First-principles data

Formula	Symmetry	Theory	Spin contribution to the Rh magnetic moment [μ_B]
pyrite-type RhSe2	Pa-3	DFT-PBE	0.00
Rh2Si	Pnma	rVV10	0.00